Calculated properties

Crystal  Symmetry  Method  Magnetic moment per atom [μB per atom]
Ni2PtPd  I4/mmm  PW91  0.54